First-principles data

Within transition-state theory on rev-vdW-DF2//r2SCAN+rVV10 (no better than guessing on published processes), the initial uptake of dicarbonyl(methylcyclopentadienyl)(nitrosyl)molybdenum with no inhibitor on bare TiN(100) against amorphous Al2O3 terminated by 7.2 OH per nm² (precursor pressure of 10 Pa) (remark: this method missed its lab check on sticking probabilities; first steps on ideal surfaces, not a film's selectivity; one patch of a glass that a learned potential made; the slab has a lower form; this approach missed its lab check on selectivity; uptake on TiN(100) may be too high) is found to have a log10(rate on TiN(100) / rate on Al2O3) at 150 °C of 10.3, a log10(rate on TiN(100) / rate on Al2O3) at 250 °C of 9.2 and a log10(rate on TiN(100) / rate on Al2O3) at 350 °C of 8.6.